Calculated properties

- monoclinic VAg3O4, temperature: 900, carriers: electrons, doping: 19: r²SCAN's bands with HSE06's correction to the gap (with spin-orbit coupling) bandgap calculated with spin–orbit coupling (SOC) 2.03 eV
- CdCu2SiSe2S2 (space group #5), temperature: 600, carriers: holes, doping: 19: r²SCAN's bands with HSE06's correction to the gap (with spin-orbit coupling) bandgap calculated with spin–orbit coupling (SOC) 1.87 eV
- Ta3Al5La2Sr6O24 (space group #166): HSE06 bandgap calculated with spin–orbit coupling (SOC) 5.02 eV, mass density 6.71 g/cm^3, E_hull (compound itself excluded from the hull) 10 meV atom⁻¹
- SnPtTh (space group #216), temperature: 600, carriers: holes, doping: 19: r²SCAN's bands with HSE06's correction to the gap (with spin-orbit coupling) bandgap calculated with spin–orbit coupling (SOC) 0.94 eV